First-principles data

Q: What does harmonic transition-state theory on optB88-vdW//rev-vdW-DF2 give for the reaction BBB* → B2* + B* on Si-terminated PtSi(011) (axes b < a < c) (remark: the same calculation in rev-vdW-DF2 missed its lab check on barriers; the surface itself rearranges; a lower minimum than the products' lies just after the saddle)?
A: The common logarithm of the rate constant of the back reaction in s⁻¹ per site, at 300 °C and unit coverages is 12.2.

Task: estimate the r2SCAN+rVV10 result for an N atom (in a molecule with no bond to the surface; bonded to 3 H; accepting an H bond from O, donating an H bond to O) of intact adsorbed NH3 on a-SiO2 functionalized with OH at 4.1 groups/nm² (adsorbed at a surface density of 0.69 × 10¹⁴ per cm²) (remark: one small patch, and a learned potential made the glass; the surface is metastable, as it has a lower form).
Answer: shortest N–H bond 1.01 Å, d_max(N–H) 1.02 Å, H···A distance as acceptor A in O–H···A 1.58 Å, length of the hydrogen bond donated to oxygen, measured between H and the acceptor 2.10 Å and vertical position with respect to the top non-H surface atom prior to adsorption -0.5 Å

Task: estimate the optB88-vdW//rev-vdW-DF2 result for the reaction Cu(cod)* → Cu(cyclo[CH2CH2CHCHCH2CHCHCH])* + H* on Al-terminated θ-CuAl2(001) (cod: 1,5-cyclooctadiene) (remark: the same calculation in rev-vdW-DF2 missed its lab check; the barrier may be too low, as DFT didn't follow the whole path).
Answer: activation barrier relative to the adsorbed reactant 1.27 eV

Q: What does r2SCAN on HSE06 geometries give for interstitial F next to interstitial H in wurtzite GaN [P63mc] (charge +1, spin 1/2, about C1 symmetry, nucleus: Ga with 4 N at 1.93 to 1.96 Å, 4.32 Å from the atom with the most spin) (remark: a lower, rearranged state exists; the isotropic part lacks core polarization; in a test radical the isotropic part was over 25% off the all-electron value)?
A: The A_iso(⁶⁹Ga) is 19.5 MHz and the axial hyperfine coupling constant b of ⁶⁹Ga (with A∥ = a + 2b) is 5.21 MHz.

Q: What does RPBE give for a single Mo adatom on TiN(111), with a full layer of F in the places of the next N (unreacted with the surface) (remark: the same calculation in r2SCAN+rVV10 missed its lab check; rests on an intact structure that is metastable against reacting with the surface; an idealized termination)?
A: The energy required to remove the adatom from the surface to vacuum as a free atom is 0.01 eV.

Task: estimate the rev-vdW-DF2//r2SCAN+rVV10 result for atomic N adsorbed on bare wurtzite ZnO(10-10) (coverage 0.75 per nm²) (remark: not checked against measurements; a bond of the surface opens).
Answer: adsorption energy (negative if bound) -2.36 eV and E_ads (vs. ½ N2) 2.79 eV

Task: estimate the rev-vdW-DF2//r2SCAN+rVV10 result for the reaction Ga* + H(Me2amd)(g) → Ga(Me2amd)* + H* (on O) (Me2amd = N,N'-dimethylacetamidinate) at a top Ga atom (originally bonded to 3 O) on bare beta-Ga2O3(010) (periodic surface cell, 1.37 nm² in area) (remark: not checked against measurements; the surface is metastable, as it has a lower form).
Answer: reaction energy for uptake of the ligand -3.30 eV

Task: estimate the HSE06 on r2SCAN geometries result for Na_i in amorphous ZrSiO4 (charge q = +1, average of all cells) (remark: not checked against measurements; a learned potential made the glass).
Answer: migration barrier over 10 Å from the lowest-energy site 1.62 eV

Task: estimate the r2SCAN+rVV10 result for an inhibitor layer of 3-hexyne (bound by hexyne → C6H9* + ½ H2) on clean W(110) (1.48 nm² of surface per supercell) (remark: this method missed its lab check on layers' densities and losses).
Answer: saturation packing density, limited by available sites or by a loss of over 2.0 eV in energy gain relative to the first molecule 3.4 molecules per nm²

Task: estimate the HSE06 ΔSCF on r2SCAN geometries result for the nearest metal to an H on metal at an O vacancy holding two H (charge +2) in amorphous InGaZnO4 of low density (4.75 g/cm³) (remark: not checked against measurements; a learned potential made the glass; without the cell's charged background, about 0.2 eV higher per unit of positive charge).
Answer: ΔEB(Ga 2p) relative to the Ga average in the defect-free film (mean of 6 sites where the atom is Ga) 0.60 eV, Ga 2p binding energy minus its mean value in the defect-free film (minimum over 6 Ga sites) 0.10 eV and XPS binding-energy shift of Ga 2p from the gallium average in the defect-free film (highest value among 6 sites where the probed atom is Ga) 1.27 eV

Task: estimate the LAK + Boltzmann transport with a constant relaxation time result for Ca2Ir2Si [C2/c] (relaxed using the r2SCAN functional, b the shortest axis and a the longest) (remark: the same calculation in r2SCAN missed its lab check on Hall coefficients for a constant mean free path; so anisotropic that a polycrystal's value can lie far from the mean).
Answer: ordinary ⟨RH⟩ (295 K, B → 0, orientation average) 0.738 ×10⁻¹⁰ m³/C

Task: estimate the r2SCAN+rVV10 result for a vacuum-separated ZrO2 (100) slab containing 6 cation layers and constructed from the monoclinic structure (space group P21/c) (Cl substituted for O at 2 Cl per O, 1 O replaced per 28 Å² on each face) (remark: not checked against measurements).
Answer: cation sublattice layer spacing L1–L2 (L1 at the surface, both faces averaged) 2.292 Å, cation sublattice layer spacing L2–L3 (L1 at the surface, both faces averaged) 2.805 Å and cation sublattice layer spacing L3–L4 (L1 at the surface, both faces averaged) 2.267 Å

Task: estimate the ωB97M-V//ωB97X-D3(BJ) result for gaseous SnMe(NMe2)3 (name: tris(dimethylamido)(methyl)tin).
Answer: weight of the relaxed anion's excess-electron orbital outside the span of the occupied free-atom shells 5 % and √⟨r²⟩ of the excess-electron orbital at the anion's equilibrium structure 2.2 Å

Task: estimate the ωB97M-V//ωB97X-D3(BJ) result for gas-phase formation of the bare Ca⁺ ion via e⁻ + Ca(O2CH) → Ca⁺ + O2CH + 2e⁻ (remark: not checked against measurements).
Answer: thermochemical threshold Eth(0 K) 10.75 eV

Task: estimate the r2SCAN+rVV10 result for the reaction PH2(tBu) → PH(tBu)* + H* (opening one of the surface's Si-Si bonds; PH2(tBu) = (tert-butyl)phosphine) on Si(100)-(2×1):Cl with one Cl per dimer atom (1.18 nm² of surface per supercell) (remark: not checked against measurements).
Answer: reaction energy to the adsorbed products, relative to the separated reactants 0.38 eV

Q: What does optB88-vdW//r2SCAN+rVV10 give for (1,3-cyclohexadiene)(p-cymene)ruthenium adsorbed on amorphous Al2O3 with 7.2 OH per 100 Å² of surface (1.11 nm² of surface per supercell) (remark: not checked against measurements; includes a surface proton's move; one patch of a glass that a learned potential made; the slab has a lower form)?
A: The adsorption energy of the intact molecule, negative when bound is -1.49 eV.

Q: What does DD-r2SCAN give for a substitutional Cd impurity at the Hf site in baddeleyite-type HfO2 (overall spin moment 1 μB when the defect charge is +1, 0 μB when it is 0) (remark: the same atoms are lower as another defect; such values missed their lab check)?
A: The lattice relaxation energy in charge state +1, starting from the relaxed structure of charge state 0 is 1.10 eV, the electron–phonon coupling strength (Huang–Rhys factor) in charge state +1, from the geometry of charge state 0 is 33, the energy of the effective phonon mode at charge +1, 1D configuration coordinate for the +1/0 transition is 28 meV, the lattice relaxation energy in charge state 0, starting from the relaxed structure of charge state +1 is 1.36 eV, the electron–phonon coupling strength (Huang–Rhys factor) in charge state 0, from the geometry of charge state +1 is 38 and the energy of the effective phonon mode at charge 0, 1D configuration coordinate for the +1/0 transition is 31 meV.

Q: What does PBE0-D3(BJ) give for the gas-phase reaction PbEt2 → PbEt + Et?
A: The reactant Pb-C distance to the leaving group is 2.288 Å, the total Wiberg-Mayer bond order to the dissociating ligand is 0.91, the relaxed bond force constant k_relaxed for the bond that dissociates is 150 N/m, the Bader fragment charge of the leaving ligand before dissociation is -0.38 e and the ΔE_elec for dissociation into unrelaxed fragments is 234 kJ/mol.

Task: estimate the r2SCAN-D4//ωB97X-D3(BJ) result for the gas-phase dissociative electron attachment e⁻ + n-C4F9 → CF3CF2CF2CF⁻ + F (parent molecule: nonafluorobutyl radical) (remark: not checked against measurements).
Answer: thermochemical threshold Eth(0 K) 2.75 eV

Task: estimate the r2SCAN + spin-orbit coupling result for half-Heusler MgNiSb (remark: not checked against measurements).
Answer: ρ₀λ figure of merit in the constant-mean-free-path approximation 10.7 ×10⁻¹⁶ Ω m²

Q: What does optB88-vdW//rev-vdW-DF2 give for Al(CH3)2* + TaCl5* → Al(CH3)2Cl* + TaCl4* on Al3Ta(110) (Al termination) (remark: this method puts whole depositions too far uphill; the program warned about an electronic state)?
A: The ΔE_rxn (species adsorbed separately) is -1.34 eV.

Task: estimate the rev-vdW-DF2 result for the sublimation 1/2 Rh2(C11H19N2)4(s) → RhC22H38N4(g) (C11H19N2 has SMILES CC(C)(C)c1cc(C(C)(C)C)[n-]n1) (C2/c molecular crystal with 2 formula units in the primitive unit cell) (remark: this method missed its lab check on differences between like compounds).
Answer: zero-point energy difference (gas − solid) -6.3 kJ/mol

Task: estimate the r2SCAN+rVV10 result for a free-standing Hf0.5Zr0.5O2 slab (parent phase: tetragonal P42/nmc, orientation: (100), cation layers: 12) (bare slab with cations ordered in alternating Hf and Zr planes, Miller indices for a 3.6 × 3.6 × 5.2 Å cell) (remark: this method missed its lab check; it may have no barrier to the lower form; only metastable).
Answer: bulk-referenced out-of-plane strain between cation planes 1 and 2 (labeled from the higher-vacuum-level side) -17.0 %, bulk-referenced out-of-plane strain between cation planes 2 and 3 (labeled from the higher-vacuum-level side) 10.7 %, bulk-referenced out-of-plane strain between cation planes 3 and 4 (labeled from the higher-vacuum-level side) -4.4 %, bulk-referenced out-of-plane strain between cation planes 4 and 5 (labeled from the higher-vacuum-level side) 4.1 %, bulk-referenced out-of-plane strain between cation planes 5 and 6 (labeled from the higher-vacuum-level side) -4.5 % and bulk-referenced out-of-plane strain between cation planes 6 and 7 (labeled from the higher-vacuum-level side) 7.1 %

Task: estimate the r2SCAN+rVV10 result for (Zn, Ti)-codoped w-GaN with Zn on 8.33% and Ti on 8.33% of cation sites ((0001) growth plane, +2% biaxial strain, disorder represented by a single quasi-random Ga40Zn4Ti4N48 supercell) (remark: not checked against measurements).
Answer: square of the thickness-mode electromechanical coupling factor kt 4.2 %

Task: estimate the rev-vdW-DF2 result for the CCO adsorbate on Ru(0001) (remark: this method missed its lab check).
Answer: formation energy taking CH4(g), H2O(g) and H2(g) as reference states 2.46 eV

Task: estimate the LAK on r2SCAN geometries result for an O atom (bonded to 2 In and 2 Zn; 3.05 Å from the defect) at interstitial H (charge -1; as H on metal; nearest metals Zn at 1.6 Å, Zn at 1.8 Å, Zn at 2.3 Å, Zn at 3.1 Å and In at 3.3 Å) in amorphous In-Zn-O with In:Zn = 1:2 (remark: such values missed their lab check; a learned potential made the glass; usually not the lowest form at this charge; includes a lasting rearrangement of the glass).
Answer: ¹⁷O QCC (C_Q) 2.33 MHz

Q: What does r2SCAN-D4/SMD//B3LYP-D4 give for Si-Br bond cleavage in Si(SiH3)3-Br (cluster model of halogen-etched Si) by aqueous OH⁻ (microsolvated by 3 additional H2O, c(etchant) = 1 mol/L, direct path without an adduct) (remark: this method missed its lab check; the change with temperature is unreliable; rough, as its top isn't a saddle)?
A: The log₁₀(k_TST/s⁻¹) per bond (80 °C, [etchant] = 1 M) is 5.4.

Q: What does ωB97M-V/SMD//B3LYP-D4 give for the aqueous oxidation of the Si-Si bond of SiH2(OH)-SiH2CH3 (a cluster model of carbon-doped silicon) by H2O2 (stepwise oxidation mechanism, 3 additional explicit waters, etchant concentration 1 mol/L) (remark: this method missed its lab check)?
A: The gas-phase electronic contribution to the activation free energy at 25 °C is -1.1 kJ/mol, the solvation contribution to the Gibbs free energy of activation (implicit solvent, 25 °C) is 54.7 kJ/mol, the ZPE correction to the activation free energy at 25 °C is 3.7 kJ/mol, the thermal enthalpy contribution to ΔG‡ at 25 °C is -4.9 kJ/mol and the entropic barrier −TΔS‡ at 25 °C is 61.6 kJ/mol.

Q: What does r2SCAN+rVV10 give for initially bare bixbyite In2O3(111), after adsorbing 5.1 HCl per nm² (1.78 nm² cell) (remark: a rebuilt layer, which a real surface needn't reach; from a provisional projection)?
A: The pre-modification mean ICOHP of the back bonds to In that survive, at surface O that becomes bonded to 1 added H is -4.22 eV and the mean ICOHP of remaining oxygen–indium back bonds after the modification at surface O attached to 1 added H is -2.97 eV.

Q: What does r2SCAN+rVV10 on rescaled rev-vdW-DF2 geometries give for the Mo(100) slab with a single C-for-Mo substitution at 1.4 Å depth (C displaced from the lattice site after relaxation) (remark: the same calculation in rev-vdW-DF2 missed its lab check on pure metals; metastable, as a structure with a displaced host atom lies lower)?
A: The substitution energy of C for Mo (C referenced to gas-phase CH4 minus 2 H2, Mo to solid Mo) is 2.32 eV and the E_seg (vs. equivalent site 4.6 Å deep, negative when this site is preferred) is -1.84 eV.

Task: estimate the RPBE result for interstitial fluorine at the coincidence interface joining Si-terminated CoSi2(111) and Ta-terminated WC-type TaN(0001) (1 solute per 0.86 nm², 7:12 surface unit cell match, twist angle 10.9°, TaN strain -2.2% and -2.2%) (remark: not checked against measurements; an idealized interface, with no sites tried inside the TaN).
Answer: segregation energy of the most favorable segregation site, with respect to an interstitial site in bulk CoSi2 (negative for binding) -1.90 eV

Task: estimate the DD-PBE0 result for an O vacancy in amorphous In-Ga-Zn oxide (In:Ga:Zn = 1:1:4) (156-atom sample no. 1, Fermi level at the conduction band minimum, against ½O2) (remark: a learned potential made the glass; not checked against measurements).
Answer: lowest defect formation energy over all sites, charge state +2 3.00 eV and lowest defect formation energy over all sites, charge state 0 2.35 eV